Calculated properties

Within HSE06, the B_C–Be_Si pair in 4H-carborundum (P6_3mc) (4H polytype, charge -2, spin 1/2, on the hexagonal site of Si and the quasi-cubic site of C, about Cs symmetry, nucleus: Be with 3 C at 1.85 Å and 1 B at 2.12 Å, part of the defect, 2.12 Å from the atom with the most spin) is found to have a smallest in absolute value of the three ⁹Be principal hyperfine couplings of -3.12 MHz, a ⁹Be hyperfine eigenvalue with the intermediate magnitude of -3.17 MHz and a ⁹Be hyperfine tensor principal value of greatest absolute size of -13.3 MHz.